DFT-r2SCAN predicts that La6AuN (space group R-3) has a Fermi-level DOS projected onto La 5d orbitals (per eV per La atom) of 0.72, a Fermi-level DOS projected onto La 4f orbitals (per eV per La atom) of 0.066, a Fermi-level DOS projected onto Au 5d orbitals (per eV per Au atom) of 0.048 and a Fermi-level DOS projected onto N 2p orbitals (per eV per N atom) of 0.056.
DFT-r2SCAN gives Al7Ni2Sr3 (space group R-3m) a Fermi-level DOS projected onto Sr 4d orbitals (per eV per Sr atom) of 0.51, a Fermi-level DOS projected onto Ni 3d orbitals (per eV per Ni atom) of 0.56 and a Fermi-level DOS projected onto Al 3p orbitals (per eV per Al atom) of 0.41.
DFT-r2SCAN gives La7NiPt4 (space group Cm) a Fermi-level DOS projected onto La 5d orbitals (per eV per La atom) of 0.94, a Fermi-level DOS projected onto La 4f orbitals (per eV per La atom) of 0.10, a Fermi-level DOS projected onto Ni 3d orbitals (per eV per Ni atom) of 0.20 and a Fermi-level DOS projected onto Pt 5d orbitals (per eV per Pt atom) of 0.083.
DFT-r2SCAN gives Ca3Ni6PtC2 (space group R-3m) a Fermi-level DOS projected onto Ca 3d orbitals (per eV per Ca atom) of 0.090, a Fermi-level DOS projected onto Ni 3d orbitals (per eV per Ni atom) of 0.34, a Fermi-level DOS projected onto Pt 5d orbitals (per eV per Pt atom) of 0.10 and a Fermi-level DOS projected onto C 2p orbitals (per eV per C atom) of 0.23.